Computed values

1. potassium strontium mercury antimonide (KSrHgSb) (P-43m, #215): PET-OMat-S+D3(BJ) (machine-learned potential) Hill shear modulus 20.13 GPa, VRH-averaged elastic modulus E 47.65 GPa, elastic tensor component C<sub>11</sub> 52.68 GPa, elastic tensor component C<sub>12</sub> 11.33 GPa, elastic tensor component C<sub>44</sub> 19.77 GPa, ν<sub>VRH</sub> 0.184
2. CoCu6Al7 (P2/m): PBEsol (remark: doubtful) Hill shear modulus 50.54 GPa, VRH-averaged elastic modulus E 135.3 GPa, ν<sub>VRH</sub> 0.338, polycrystalline longitudinal elastic wave velocity v<sub>l</sub> 5.910 km/s, aggregate shear-wave velocity V<sub>S</sub> 2.923 km/s, elastic-constant Debye temperature T<sub>D</sub> 419.6 K
3. intermetallic FeNiAu<sub>2</sub> (P4mm, #99): PET-OMat-S (machine-learned potential) Hill shear modulus 29.83 GPa, VRH-averaged elastic modulus E 83.73 GPa, elastic tensor component C<sub>11</sub> 188.8 GPa, elastic tensor component C<sub>12</sub> 115.2 GPa, elastic tensor component C<sub>13</sub> 134.0 GPa, elastic tensor component C<sub>33</sub> 158.7 GPa
4. ruthenium gallium fluoride (RuGaF<sub>6</sub>) (R-3, #148): PBEsol Hill shear modulus 35.90 GPa, VRH-averaged elastic modulus E 84.32 GPa, elastic tensor component C<sub>11</sub> 78.91 GPa, elastic tensor component C<sub>12</sub> -1.24 GPa, elastic tensor component C<sub>13</sub> 40.69 GPa, elastic tensor component C<sub>33</sub> 109.6 GPa